Calculated properties

crystal, symmetry, measured, functional, result
orthorhombic Fe5Al3, "Immm, No. 71", -, PBEsol, ρ 6.719 g/cc; average nearest-neighbor distance 2.417 Å; lattice constant a 5.624 Å; lattice constant b 7.946 Å; unit-cell parameter c 7.968 Å; Fe-site bond length averaged over the 8 nearest neighbours 2.433 Å
orthorhombic Bi5As4S, "Immm, No. 71", -, r2SCAN, ρ 8.554 g/cc; average nearest-neighbor distance 2.945 Å; lattice constant a 4.290 Å; lattice constant b 6.000 Å; unit-cell parameter c 20.77 Å; S-site bond length averaged over the 6 nearest neighbours 3.019 Å
orthorhombic yttrium trihydride, "Pmmn, No. 59", "YH3 (hexagonal, P-3c1): density 3.946 g/cm³", HSE06, ρ 4.367 g/cc; average nearest-neighbor distance 2.135 Å; lattice constant a 3.716 Å; lattice constant b 4.741 Å; unit-cell parameter c 3.968 Å; H-site bond length averaged over the 10 nearest neighbours 2.293 Å
Fe2Pt3Pd2, C2/m, -, PBEsol, ρ 15.36 g/cc; average nearest-neighbor distance 2.666 Å; lattice constant a 8.964 Å; lattice constant b 2.719 Å; unit-cell parameter c 8.112 Å; β angle of the conventional unit cell 95.53 deg
monoclinic RuAg3Cu4, "P2/m, No. 10", -, PBEsol, ρ 10.27 g/cc; average nearest-neighbor distance 2.606 Å; lattice constant a 4.744 Å; lattice constant b 2.633 Å; unit-cell parameter c 8.895 Å; β angle of the conventional unit cell 98.96 deg
rhombohedral TlTaF6, "R-3m, No. 166", -, HSE06, ρ 5.454 g/cc; average nearest-neighbor distance 2.076 Å; lattice constant a 5.723 Å; Tl-site bond length averaged over the 12 nearest neighbours 3.264 Å
hexagonal LuTaN2, "P63/mmc, No. 194", -, r2SCAN, ρ 13.71 g/cc; average nearest-neighbor distance 2.254 Å; lattice constant a 3.138 Å; unit-cell parameter c 10.91 Å; Ta-site bond length averaged over the 6 nearest neighbours 2.240 Å
HfTi3S8, C2/m, -, r2SCAN, ρ 4.040 g/cc; average nearest-neighbor distance 2.396 Å; lattice constant a 11.11 Å; lattice constant b 6.988 Å; unit-cell parameter c 6.124 Å; β angle of the conventional unit cell 90.06 deg